## TaCoCuAl in P4mm, tetragonal
PBE results
mean density of states in a window of roughly ±0.2 eV centred on E_F: 0.654 states/eV per atom
mean Fermi speed: 3.500 10⁵ m/s
direction-averaged Drude plasma frequency: 4.519 eV
ħω_p,ab: 5.115 eV
ħω_p,c: 2.989 eV
(ρλ)_avg over directions: 11.61 10⁻¹⁶ Ω m²

## HfW2VN2 in P4mm
LDA results
mean density of states in a window of roughly ±0.2 eV centred on E_F: 0.426 states/eV per atom

## Ni2InSb in Pmn21, orthorhombic, +0.75% uniaxial strain along [010]
PBE results
mean density of states in a window of roughly ±0.2 eV centred on E_F: 0.389 states/eV per atom

## SnIn2Se4, nanosheet
rev-vdW-DF2 results
mean density of states in a window of roughly ±0.2 eV centred on E_F: 0.273 states/eV per atom